formula; space group; system; functional; remark; result
HfZrGeP; R3m, #160; -; r²SCAN; doubtful; resistivity at 300 K 137.8 μΩ cm
ZrTi3Au4; P4mm; -; PET-MAD-S 1.6 (machine-learned potential); without LO-TO splitting; top optical phonon 264 cm⁻¹
InGa3Te3S; P3m1, #156; -; MN15; -; computed smallest direct gap 2.422 eV
RbLiCl2; Cmcm, #63; -; HSE06; -; energy of formation -2.02 eV per atom
ZrMoN; P4/nmm, #129; under 8 GPa pressure; optB88-vdW; -; volume 13.2 Å³ per atom
Al4TeSe3At4; P1; -; r2SCAN+D3(BJ); -; energy of formation -0.83 eV per atom
BeCd2ZnS4; R3m; -1.2% uniaxial strain along [11-20]; r²SCAN; -; volume 20.9 Å³ per atom
Pt2AuZn3; P4/mmm, #123; under 3 GPa pressure; WC; -; density of states within about 0.2 eV of the Fermi level 0.263 states/eV per atom